{"formula": "SeH⁻ + Cl dissociation channel of electron attachment to an isolated SeHCl molecule", "xc": "B2GP-PLYP-D3(BJ)//ωB97X-D3(BJ)", "remark": "not checked against measurements", "reaction threshold energy from thermochemistry at 0 K [eV]": 0.35}
{"formula": "the gas-phase dissociative electron attachment e⁻ + CHF2OCH3 → CHF2O + CH3⁻", "case": "parent molecule: difluoromethyl methyl ether", "xc": "r²SCAN-D4//ωB97X-D3(BJ)", "remark": "not checked against measurements", "reaction threshold energy from thermochemistry at 0 K [eV]": 3.67}
{"formula": "aqueous equilibrium [NbO(OH)4(H2O)]⁻ + C6H8O7 ⇌ [Nb(C6H5O7)(OH)3]⁻ + 3 H2O", "case": "ligand, in any protonation state: citrate", "xc": "PBE0-D3(BJ)/SMD//B3LYP-D4 with 12 explicit outer waters", "remark": "not checked against measurements, and ωB97M-V/SMD's mean absolute error on binding constants is 1.8 log units", "logarithm of the equilibrium constant (log_10 K) at 25 °C": 12.8}
{"formula": "N/Ni(100) with 1.0 N atoms nm⁻² adsorbed on the originally clean surface", "case": "0.96 nm² surface cell", "xc": "r²SCAN+rVV10", "remark": "its electronic state is in doubt", "mean net atomic charge (Bader) of added N with 5 Ni neighbours [e]": -1.06, "mean N-Ni bond length for added N bonded to 5 Ni [Å]": 1.908}
{"formula": "the aqueous cleavage of the Si-O bond of Si(OH)2-O in the ring Si(OH)2O(SiH2O) (a cluster model of strained SiO2) by F⁻", "case": "3 further explicit waters, etchant at 1 mol/L, associative path", "xc": "ωB97M-V/C-PCM//B3LYP-D4", "remark": "this method missed its lab check; the change with temperature is unreliable", "base-10 logarithm of the per-bond Eyring rate in s⁻¹ at 80 °C and an etchant concentration of 1 mol L⁻¹": 8.3}
{"formula": "H_i near the SiO2/Si(001) interface in model 3", "case": "distance to interface 1 = 0.5 Å, in a-SiO2, CN(Si) = 1 at q = +1, CN(Si) = 1 at q = -1", "xc": "DFT-r2SCAN", "remark": "one site in one model; shallow levels aren't counted", "charge state stable for all Fermi levels in the Si band gap [e]": 1}
{"formula": "Ni3Sb", "sg": "Pmmn", "case": "r2SCAN structure, axes a < c < b", "xc": "DFT-PBEsol", "ballistic-limit conductance per cross-sectional area, current crossing the (001) plane [×10¹⁵ S/m²]": 0.849, "ballistic-limit conductance per cross-sectional area, current crossing the (100) plane [×10¹⁵ S/m²]": 0.973, "ballistic-limit conductance per cross-sectional area, current crossing the (010) plane [×10¹⁵ S/m²]": 0.728, "ballistic-limit conductance per cross-sectional area, current crossing the (110) plane [×10¹⁵ S/m²]": 0.915, "ballistic-limit conductance per cross-sectional area, current crossing the (101) plane [×10¹⁵ S/m²]": 0.954, "ballistic-limit conductance per cross-sectional area, current crossing the (011) plane [×10¹⁵ S/m²]": 0.785}
{"formula": "bare Si(100), with buckled dimers (p(2×2))", "case": "reaction BCl3 → BCl2* + Cl* (dissociative adsorption), 1.18 nm² supercell", "xc": "r²SCAN+rVV10", "remark": "its k-points omit Γ, so the gap may be too wide", "ε_HOMO of the starting slab relative to the vacuum level [eV]": -5.35, "lowest unoccupied eigenvalue of the slab prior to the step (E_vac = 0) [eV]": -4.91}
{"formula": "clean copper (111) surface", "case": "reaction AcOH → OAc* + H* (by O-H scission; AcOH = acetic acid), 0.88 nm² supercell", "xc": "r²SCAN+rVV10", "O–H separation at the saddle point for the bond that breaks [Å]": 1.51, "lower bound for the imaginary normal-mode frequency of the first-order saddle point [cm-1]": 999, "zero-point energy of the transition state less that of the separated reactants [eV]": -0.21}
{"formula": "shorted Hf0.5Zr0.5O2 FeCAP (Pca21 phase, (001) orientation) with RuAl(110) on both sides", "case": "6 cation layers, ordered cation arrangement, CsCl-type RuAl pseudomorphic to the film, single ferroelectric domain, abrupt junctions, P relative to centrosymmetric cubic fluorite", "xc": "PBEsol on r²SCAN+rVV10 geometries", "remark": "not checked against measurements; the film is so thin that its interfaces distort its middle", "E_⊥ in the film (normal to the film plane, negative if opposing P) [MV/cm]": -0.7}
{"formula": "gadolinium- and fluorine-doped TiO2 anatase (1 Gd in place of titanium and 1 F in place of oxygen in 8 formula units)", "case": "lowest-energy configuration found, zero stress", "xc": "DFT-PBEsol", "remark": "the same calculation in r2SCAN+rVV10 missed its lab check; these methods wrongly put other TiO2 phases below rutile", "energy with the rutile phase taken as zero [meV per formula unit]": -86.4}
{"formula": "Au2Be", "sg": "I4/mmm", "case": "averaged over orientations, single crystal with fully diffuse surfaces", "xc": "r²SCAN + a Boltzmann size-effect model", "remark": "not checked against measurements; its bulk resistivity comes from a calculation that missed its lab check", "ρ_film (5 nm, 295 K) [micro-ohm cm]": 16.4, "ρ_film (10 nm, 295 K) [micro-ohm cm]": 12.4, "ρ_film (20 nm, 295 K) [micro-ohm cm]": 10.2, "ρ_film (50 nm, 295 K) [micro-ohm cm]": 8.94}